DFT results

Li₂WF₆ (P3̄1m, trigonal), neutral point defect V_{F}, 27-atom cell by DFT (r2SCAN) → density of states within about 0.4 eV of the Fermi level 0.820 states/eV per atom
Ta₂Nb₅ (C2/m, monoclinic), point defect Mo_{Nb} (next to 9 Nb and 5 Ta), 1 in 20 by hybrid DFT (HSE06) → density of states within about 0.4 eV of the Fermi level 1.044 states/eV per atom
CaAg₂ (Imma, orthorhombic), point defect Y_{Ca}, 1 in 8 by mBEEF → density of states within about 0.4 eV of the Fermi level 0.433 states/eV per atom
Ti₂MoC₃ (Pnma, orthorhombic), point defect Ta_{Ti} (site 1 of 2), 1 in 16 by hybrid DFT (HSE06) (remark: doubtful: the cell isn't fully relaxed) → density of states within about 0.4 eV of the Fermi level 0.249 states/eV per atom
CrPt4Cu3 (C2/m), Au substituting for Cu (next to 4 Cr and 8 Pt), 1 in 12 by HSE12s → density of states within about 0.4 eV of the Fermi level 0.324 states/eV per atom, net spin moment of the cell 14.45 μB, largest spin moment on one atom 3.433 μB
Zr2TaSnSe8 (Pm) by r2SCAN+D3(BJ) → density of states within about 0.4 eV of the Fermi level 0.227 states/eV per atom
Nb₅Cu₄Si₄ (I4/m, tetragonal), point defect Ge_{Si}, 1 in 12 by DFT (r2SCAN) → density of states within about 0.4 eV of the Fermi level 0.316 states/eV per atom
Sc₄TiN₄ (I4/m, tetragonal), point defect W_{Sc}, 1 in 16 by hybrid DFT (HSE06) → density of states within about 0.4 eV of the Fermi level 0.336 states/eV per atom
TiHfTaSe₆ (P1, triclinic), neutral point defect V_{Ta}, 36-atom cell by HISS → density of states within about 0.4 eV of the Fermi level 0.203 states/eV per atom
Ba₃Au (Cmcm, orthorhombic), neutral point defect V_{Ba} (14-fold site), 24-atom cell by r2SCAN+SOC → density of states within about 0.4 eV of the Fermi level 1.172 states/eV per atom
Pt₃Pd₅ (R3̄m, rhombohedral), neutral point defect V_{Pt}, 32-atom cell by DFT (r2SCAN) → density of states within about 0.4 eV of the Fermi level 1.554 states/eV per atom
ScTiCu4In2 (P4/mmm), neutral In vacancy (site 1 of 2), 32-atom cell by DFT (PBEsol) → density of states within about 0.4 eV of the Fermi level 0.431 states/eV per atom
WC-type MoN (P-6m2), Mg substituting for Mo, 1 in 27 by DFT (PBEsol) → density of states within about 0.4 eV of the Fermi level 0.513 states/eV per atom
ScCoFeGe₂ (I4̄m2, tetragonal), point defect Ni_{Fe}, 1 in 5 by BEEF-vdW → density of states within about 0.4 eV of the Fermi level 0.711 states/eV per atom
Sc₂C (P3̄m1, trigonal), point defect Pt_{Sc}, 1 in 18 by DFT (PBEsol) → density of states within about 0.4 eV of the Fermi level 0.715 states/eV per atom
Zr₃CuAl₃Si₂ (P31m, trigonal), neutral point defect Zr_{Cu}, 54-atom cell by r2SCAN+SOC → density of states within about 0.4 eV of the Fermi level 0.473 states/eV per atom
Ta₂W₂Se₇Te (Pm, monoclinic) by optB88-vdW → density of states within about 0.4 eV of the Fermi level 0.475 states/eV per atom
RuPt₄ (I4/m, tetragonal) by TM → density of states within about 0.4 eV of the Fermi level 1.342 states/eV per atom
La₂Pt₄GeSi₃ (P4̄m2, tetragonal), neutral point defect V_{Si} (5-fold site), 30-atom cell by DFT (PBEsol) → density of states within about 0.4 eV of the Fermi level 0.534 states/eV per atom
MgZrRh (Pnma, orthorhombic), point defect Ir_{Rh}, 1 in 8 by hybrid DFT (HSE06) → density of states within about 0.4 eV of the Fermi level 0.485 states/eV per atom
Zr₂Br₃Cl₃ (P6̄2m, hexagonal), point defect S_{Cl}, 1 in 9 by rVV10 → density of states within about 0.4 eV of the Fermi level 0.225 states/eV per atom
Sc₈As₃PSe₄ (R3̄m, rhombohedral) by DFT (PBEsol) → density of states within about 0.4 eV of the Fermi level 0.397 states/eV per atom, highest zone-centre vibration of the computed cell 331.6 cm⁻¹, energy of mixing from Sc2AsSe and Sc2PSe in the R-3m structure 1.642 meV/atom
Zr2Ti2VN5 (R-3m) by DFT (PBEsol) (remark: doubtful: the cell's symmetry or starting geometry may have kept it from a lower structure) → density of states within about 0.4 eV of the Fermi level 0.480 states/eV per atom
Ca₂Pt₆Si₃ (P31m, trigonal), neutral point defect V_{Ca}, 33-atom cell by hybrid DFT (HSE06) → density of states within about 0.4 eV of the Fermi level 0.311 states/eV per atom
Ti₄C₃S (P6₃/mmc, hexagonal), point defect N_{C} (site 2 of 2), 16.7% N by hybrid DFT (HSE06) → density of states within about 0.4 eV of the Fermi level 0.267 states/eV per atom
HfRuNiZn (Pmmm, orthorhombic), point defect Co_{Ni}, 1 in 8 by MS-B86bl → density of states within about 0.4 eV of the Fermi level 0.283 states/eV per atom
Ca₂IrO₄ (Cmmm, orthorhombic), neutral point defect V_{O} (5-fold site), 28-atom cell by DFT (r2SCAN) → density of states within about 0.4 eV of the Fermi level 0.464 states/eV per atom
Hf₄MoC₅ (R3̄m, rhombohedral), point defect Y_{Hf} (site 1 of 2), 1 in 16 by DFT (r2SCAN) (remark: doubtful: the cells may differ in a second way, such as a distortion that only some of them made, so their differences needn't come from the stated change) → density of states within about 0.4 eV of the Fermi level 0.228 states/eV per atom
La₅Ru₂Ga (Fmmm, orthorhombic), point defect Y_{La} (site 1 of 3), 1 in 20 by DFT (r2SCAN) → density of states within about 0.4 eV of the Fermi level 0.854 states/eV per atom
In₃Ga₂AlN₃As₃ (Cm, monoclinic) by DFT (PBEsol) → density of states within about 0.4 eV of the Fermi level 0.150 states/eV per atom, energy of mixing from Ga5AlN3As3 and In5AlN3As3 in the P31m structure -79.44 meV/atom
In₅N₂PAs₂ (Imm2, orthorhombic), neutral point defect V_{In} (next to 2 As and 2 P), 30-atom cell by r2SCAN+D3(BJ) → density of states within about 0.4 eV of the Fermi level 0.269 states/eV per atom
HfWNbC₃ (P3m1, trigonal), point defect N_{C} (next to 3 Hf and 3 W), 16.7% N by DFT (PBEsol) → density of states within about 0.4 eV of the Fermi level 0.340 states/eV per atom